Simulation summary

an optimally tuned hybrid with spin-orbit coupling run on Ba₄Hf₃O₁₀ (space group I4/mmm) finished: calculated band-gap energy = 5.87 eV